When AlAsGa₄Sb₄ (Imm2) is calculated with LDA, the cell volume per atom is 27.1 Å3/atom.

When Ca2ZnO3 (Cmc21) is calculated with PET-OMat-S (machine-learned potential), the cell volume per atom is 15.2 Å3/atom.

We ran GAM on AgCrSe₄ (P2/m) and found that its formation energy is -0.01 eV/atom.

We ran HSE06 on SrNiRuGe2 (I-4m2) and found that its formation energy is -0.56 eV/atom.